DFT results

monoclinic Y$_{2}$Ta$_{2}$C$_{3}$ (space group C2/m) by DFT-r2SCAN => 46 component of the elastic stiffness tensor in Voigt notation 14.6 GPa
triclinic ScSeS (space group P$\bar{1}$) by DFT-r2SCAN => 24 component of the elastic stiffness tensor in Voigt notation -8.1 GPa, 25 component of the elastic stiffness tensor in Voigt notation -0.2 GPa, 26 component of the elastic stiffness tensor in Voigt notation 5.6 GPa, 34 component of the elastic stiffness tensor in Voigt notation 6.3 GPa, 35 component of the elastic stiffness tensor in Voigt notation 19.8 GPa, 36 component of the elastic stiffness tensor in Voigt notation 4.9 GPa
monoclinic Ca$_{2}$Ir$_{2}$Ge$_{2}$C (space group C2/m) by DFT-r2SCAN => 46 component of the elastic stiffness tensor in Voigt notation 3.5 GPa
Li3BS3 (space group Pnma) by DFT-r2SCAN => 11 component of the elastic stiffness tensor in Voigt notation 46.1 GPa, 12 component of the elastic stiffness tensor in Voigt notation 17.2 GPa, 13 component of the elastic stiffness tensor in Voigt notation 19.2 GPa, 22 component of the elastic stiffness tensor in Voigt notation 54.5 GPa, 23 component of the elastic stiffness tensor in Voigt notation 15.7 GPa, 33 component of the elastic stiffness tensor in Voigt notation 47.8 GPa
half-Heusler HoNiSb by DFT-r2SCAN => 11 component of the elastic stiffness tensor in Voigt notation 212 GPa, 12 component of the elastic stiffness tensor in Voigt notation 47.1 GPa, 44 component of the elastic stiffness tensor in Voigt notation 55.3 GPa
marcasite FeS2 (space group Pnnm) by DFT-r2SCAN => 44 component of the elastic stiffness tensor in Voigt notation 106 GPa, 55 component of the elastic stiffness tensor in Voigt notation 151 GPa, 66 component of the elastic stiffness tensor in Voigt notation 147 GPa
hexagonal La$_{2}$Ir$_{2}$Te (space group P6$_{3}$/mmc) by r²SCAN+rVV10 => 11 component of the elastic stiffness tensor in Voigt notation 170 GPa, 12 component of the elastic stiffness tensor in Voigt notation 114 GPa, 13 component of the elastic stiffness tensor in Voigt notation 49.6 GPa, 33 component of the elastic stiffness tensor in Voigt notation 131 GPa, 44 component of the elastic stiffness tensor in Voigt notation 32.6 GPa
tetragonal ordered Ta$_{0.5}$Nb$_{0.5}$Ir$_{3}$ (space group P4/mmm) by DFT-r2SCAN => 11 component of the elastic stiffness tensor in Voigt notation 678 GPa, 12 component of the elastic stiffness tensor in Voigt notation 133 GPa, 13 component of the elastic stiffness tensor in Voigt notation 229 GPa, 33 component of the elastic stiffness tensor in Voigt notation 579 GPa, 44 component of the elastic stiffness tensor in Voigt notation 271 GPa, 66 component of the elastic stiffness tensor in Voigt notation 174 GPa
double perovskite Ba$_{2}$SmSbO$_{6}$ by DFT-r2SCAN => 11 component of the elastic stiffness tensor in Voigt notation 283 GPa, 12 component of the elastic stiffness tensor in Voigt notation 69.7 GPa, 44 component of the elastic stiffness tensor in Voigt notation 62.1 GPa
Ca2LaCu2Al7 (space group R-3m) by DFT-r2SCAN => 11 component of the elastic stiffness tensor in Voigt notation 140 GPa, 12 component of the elastic stiffness tensor in Voigt notation 38.1 GPa, 13 component of the elastic stiffness tensor in Voigt notation 44.2 GPa, 33 component of the elastic stiffness tensor in Voigt notation 149 GPa, 44 component of the elastic stiffness tensor in Voigt notation 61.5 GPa, 14 component of the elastic stiffness tensor in Voigt notation -2.4 GPa
orthorhombic Y$_{3}$GaS (space group Cmcm) by r²SCAN+rVV10 => 11 component of the elastic stiffness tensor in Voigt notation 112 GPa, 12 component of the elastic stiffness tensor in Voigt notation 58.3 GPa, 13 component of the elastic stiffness tensor in Voigt notation 46.5 GPa, 22 component of the elastic stiffness tensor in Voigt notation 99.9 GPa, 23 component of the elastic stiffness tensor in Voigt notation 50.6 GPa, 33 component of the elastic stiffness tensor in Voigt notation 135 GPa
monoclinic Sr$_{2}$Ni$_{3}$F$_{10}$ (space group C2/m) by r²SCAN+U => 11 component of the elastic stiffness tensor in Voigt notation 156 GPa, 12 component of the elastic stiffness tensor in Voigt notation 62.6 GPa, 13 component of the elastic stiffness tensor in Voigt notation 52.5 GPa, 22 component of the elastic stiffness tensor in Voigt notation 132 GPa, 23 component of the elastic stiffness tensor in Voigt notation 62.9 GPa, 33 component of the elastic stiffness tensor in Voigt notation 125 GPa